First-principles data

| compound | symmetry | case | functional | remark | result | lab value |
|---|---|---|---|---|---|---|
| amorphous 1:2:1 indium-gallium-zinc oxide | - | O atom (bonded to 1 In, 1 Ga and 1 Zn; 3.00 Å from the defect) at an O vacancy (charge +2; the missing O was bonded to 3 Ga; nearest metals Ga at 2.0 Å, Ga at 2.1 Å, Ga at 2.2 Å, Zn at 2.7 Å and Zn at 3.1 Å) | r2SCAN | such values missed their lab check; a learned potential made the glass | electric quadrupole coupling constant C_Q of the O-17 nucleus 5.79 MHz; electric field gradient asymmetry parameter 0.19 | - |
| amorphous InGaZnO4 generated with a cooling rate of 270 K/ps | - | In atom (with a share of the trapped electrons; neighbours O at 2.19, 2.21, 2.22, 2.34 and 2.52 Å; nearest metal In at 2.66 Å; 4.64 Å from the defect) at an O vacancy holding one H (charge -1; as H on metal; the missing O was bonded to 1 In, 1 Ga and 1 Zn; nearest metals Zn at 1.5 Å, Ga at 2.0 Å, In at 2.8 Å, In at 3.2 Å and Ga at 3.3 Å) | r2SCAN | a learned potential made the glass; it may ionize in a larger cell; metals trap two of the electrons, and in HSE06 such forms are almost never as stable as charge +1 | sphere-projected s population difference for the same atom (defective minus defect-free) 0.16 | - |
| Heusler SnNi2Mg | - | - | PBEsol | - | unit cell dimension a 6.0919 angstrom | a = 6.1 Å (L2_1) |
| clean Co(0001) | - | surface Co atom (bonded to 9 Co, and to Cl and Mo of the adsorbate; 0.2 Å above the adsorbate-free surface's top heavy atom) beside the adsorbed product of the step MoO2Cl2 → MoOCl2* + O*, surface concentration Γ = 1.19 nm⁻² | PBEsol ΔSCF on r²SCAN+rVV10 geometries | its lab check passed, but had no case like this; its calibration, in a metal, may not carry over; the product may have lower forms; about the mean of a spin-split line | Fermi-referenced Co 2p3/2 XPS binding energy calibrated to a single measured peak 778.21 eV | - |
| a-Al2O3 with an OH site density of 7.2 sites/nm² | - | reaction Mo(CO)6 → Mo(CO)5* + CO at a full inhibitor layer of 1,3-dimethylimidazol-2-ylidene (bound by IMe → IMe*; 0.9 per nm²), 1.11 nm² periodic slab, gas held at 10 Pa | transition-state theory on ωB97M-V//r²SCAN+rVV10 | not checked against measurements; one patch of a glass that a learned potential made; the slab has a lower form; with estimated vibrations | log10 of the net rate per site in s⁻¹ at 150 °C, for this reaction in the absence of competing ones -3.4; log10 of the net rate per site in s⁻¹ at 250 °C, for this reaction in the absence of competing ones -2.7; log10 of the net rate per site in s⁻¹ at 350 °C, for this reaction in the absence of competing ones -2.3 | - |
| rhodium lead selenide (Rh3Pb2Se2) | R-3m | DFT-r2SCAN optimised crystal structure | HSE06 + Boltzmann transport with a constant relaxation time | the same calculation in r2SCAN missed its lab check on Hall coefficients for a constant mean free path; the mean Hall coefficient's sign depends on the scattering that is assumed | ordinary low-field Hall coefficient R_H for B ∥ a at 295 K (negative for electrons) 9.53 ×10⁻¹⁰ m³/C; weak-field ordinary Hall constant at 295 K for a c-axis field (positive if hole-like) 6.68 ×10⁻¹⁰ m³/C; direction-averaged ordinary low-field Hall coefficient R_H at 295 K (negative for electrons) 8.58 ×10⁻¹⁰ m³/C | - |
| RuCp2 adsorbed on TiN(111), with a full layer of O in the places of the next N, and H on one O in three | - | coverage 1.08 per nm², intact | RPA@PBEsol//r²SCAN+rVV10 | not checked against measurements; an idealized termination | adsorption energy (negative if bound) -0.83 eV | - |
| an isolated pair of neutral H and He atoms | - | lowest electronic state found, relative to the separate atoms | scalar-relativistic LDA | not checked against measurements | interaction potential at an internuclear distance of 1.2 Å 0.868 eV; interaction potential at an internuclear distance of 1.3 Å 0.629 eV; interaction potential at an internuclear distance of 1.4 Å 0.451 eV; interaction potential at an internuclear distance of 1.5 Å 0.318 eV; interaction potential at an internuclear distance of 1.6 Å 0.221 eV; interaction potential at an internuclear distance of 1.8 Å 0.098 eV | - |